DFT results

r²SCAN+rVV10 shifted to the HSE06 gap gives C17H18N2O [P21] a zero-frequency electronic refractive index of 1.74, a high-frequency dielectric constant ε∞ of 3.02, a n(589 nm) of 1.77, a long-wavelength birefringence of 0.145, a birefringence at a wavelength of 589 nm of 0.161 and an Abbe no. of 30. r²SCAN shifted to the HSE06 gap predicts that Ga5P3Se2S [Pmm2] has a zero-frequency electronic refractive index of 2.74, a high-frequency dielectric constant ε∞ of 7.51, a n(589 nm) of 2.96, a long-wavelength birefringence of 0.014, a birefringence at a wavelength of 589 nm of 0.008 and a photon energy hν at the 1 per micron onset of direct absorption of 2.79 eV. r²SCAN+rVV10 shifted to the HSE06 gap predicts that ErHoTl2Se4 [P2/m] has a zero-frequency electronic refractive index of 2.73, a high-frequency dielectric constant ε∞ of 7.45, a n(589 nm) of 2.97, a long-wavelength birefringence of 0.107, a birefringence at a wavelength of 589 nm of 0.137 and a photon energy hν at the 1 per micron onset of direct absorption of 2.98 eV. r²SCAN shifted to the HSE06 gap predicts that TlNpO6Te [P1] has a zero-frequency electronic refractive index of 2.04, a high-frequency dielectric constant ε∞ of 4.16, a n(589 nm) of 2.13, a long-wavelength birefringence of 0.255, a birefringence at a wavelength of 589 nm of 0.315 and a photon energy hν at the 1 per micron onset of direct absorption of 2.70 eV. r²SCAN+rVV10 shifted to the HSE06 gap gives HgTlKS2 [P2/c] a zero-frequency electronic refractive index of 2.39, a high-frequency dielectric constant ε∞ of 5.70, a n(589 nm) of 2.63, a long-wavelength birefringence of 0.184, a birefringence at a wavelength of 589 nm of 0.202 and a photon energy hν at the 1 per micron onset of direct absorption of 2.52 eV. r²SCAN+U+rVV10 shifted to the HSE06 gap gives TiGeO3 [I4/m] a zero-frequency electronic refractive index of 2.24, a high-frequency dielectric constant ε∞ of 5.00, a n(589 nm) of 2.34, a long-wavelength birefringence of 0.018, a birefringence at a wavelength of 589 nm of 0.018 and a photon energy hν at the 1 per micron onset of direct absorption of 3.70 eV. r²SCAN shifted to the HSE06 gap predicts that LiH3F4 [R-3c] has a zero-frequency electronic refractive index of 1.35, a high-frequency dielectric constant ε∞ of 1.81, a n(589 nm) of 1.35, a long-wavelength birefringence of 0.069, a birefringence at a wavelength of 589 nm of 0.070 and an Abbe no. of 140. r²SCAN+U shifted to the HSE06 gap gives Fe10OF19 [Amm2] a zero-frequency electronic refractive index of 1.62, a high-frequency dielectric constant ε∞ of 2.62, a n(589 nm) of 1.68, a long-wavelength birefringence of 0.075, a birefringence at a wavelength of 589 nm of 0.185 and a photon energy hν at the 1 per micron onset of direct absorption of 2.29 eV. r²SCAN+rVV10 shifted to the HSE06 gap predicts that SnMnLa2Se5 [Cmc21] has a zero-frequency electronic refractive index of 3.13, a high-frequency dielectric constant ε∞ of 9.81, a n(589 nm) of 3.85, a long-wavelength birefringence of 0.010, a birefringence at a wavelength of 589 nm of 0.128 and a photon energy hν at the 1 per micron onset of direct absorption of 1.60 eV. r²SCAN shifted to the HSE06 gap gives NaClF2 [P63/mmc] a zero-frequency electronic refractive index of 1.56, a high-frequency dielectric constant ε∞ of 2.43, a n(589 nm) of 1.58, a long-wavelength birefringence of 0.491, a birefringence at a wavelength of 589 nm of 0.528 and an Abbe no. of 38. r²SCAN shifted to the HSE06 gap gives Li2HgO2 [I4/mmm] a zero-frequency electronic refractive index of 2.17, a high-frequency dielectric constant ε∞ of 4.73, a n(589 nm) of 2.28, a long-wavelength birefringence of 0.381, a birefringence at a wavelength of 589 nm of 0.432 and a photon energy hν at the 1 per micron onset of direct absorption of 3.35 eV. r²SCAN+rVV10 shifted to the HSE06 gap gives Sc2Te5O13 [P-1] a zero-frequency electronic refractive index of 2.14, a high-frequency dielectric constant ε∞ of 4.59, a n(589 nm) of 2.21, a long-wavelength birefringence of 0.060, a birefringence at a wavelength of 589 nm of 0.067 and an Abbe no. of 24.